Computed values

formula & symmetry & case & functional & remark & result & expt. \\
\hline
ZnO (zinc(II) oxide) & No. 160 & +1.5% strain applied along the [0001] axis & HSE06 & - & computed min. direct gap 2.410 eV & unstrained ZnO (wurtzite, P63mc): band gap 3.2 eV \\
AlAs$_2$Ga$_3$P$_2$ & No. 25 & pressure: 1 GPa & GFN1-xTB (tight binding) & - & volume 22.3 Å³ per atom & - \\
As$_2$CdCuHgO$_8$ & No. 1 & - & r²SCAN+D3(BJ) & - & net magnetic moment μ 0.08 μB/atom & - \\
Ag$_2$CuZr & No. 139 & - & SevenNet-l3i5 (machine-learned potential) & - & C44 48.04 GPa; Hill-averaged Poisson ratio 0.390; longitudinal wave speed c$_L$ in a polycrystal 4.185 km s⁻¹; v$_t$ (polycrystal) 1.777 km s⁻¹; Debye temperature Θ$_D$ from the average sound velocity 229.6 K & - \\
CsFeF6 & R-3m & - & LDA & - & net magnetic moment μ 0.38 μB/atom & - \\
monoclinic zirconium molybdate & No. 15 & -0.8% strain applied along the [010] axis & r2SCAN & without LO-TO splitting & highest-frequency Γ mode without LO–TO splitting 1024 cm-1 & - \\
ordered Cd$_{0.5}$Zn$_{0.5}$Te & No. 160 & - & PBEsol on HSE06 bands + spin-orbit coupling & - & isotropically averaged electron mobility μ$_e$ at 300 K 1113 cm2/V·s; basal-plane component of the electron mobility tensor at 300 K 1122 cm2/V·s; electron mobility along the c axis at 300 K 1095 cm2/V·s; isotropically averaged hole mobility (T = 300 K) 141.8 cm2/V·s; hole mobility in the ab plane at 300 K 179.1 cm2/V·s; c-axis μ$_p$ at 300 K 67.01 cm2/V·s & - \\
Na2AcYTe2S2 & P2/m & - & HSE06 & doubtful: it includes the strain energy of another functional's geometry & energy relative to the composition-weighted average of Na$_2$AcYS$_4$ and Na$_2$AcYTe$_4$ in their P2/m forms 75.04 meV per atom & - \\
ordered Mg$_{0.5}$Hg$_{0.5}$S & No. 115 & pressure: 4 GPa & PBE0@PBE & - & computed min. direct gap 2.997 eV & - \\
NbAu & Cmme & - & PBEsol & - & bulk modulus B 185 GPa & - \\
Ti2VSi2 & P4/mbm & - & HISS & - & computed E$_{gap}$ 0.00 eV & - \\
Al$_3$As$_6$PSb$_4$ & No. 160 & - & r²SCAN+D3(BJ) & - & density of states within about 0.4 eV of the Fermi energy 0.136 states/eV per atom & - \\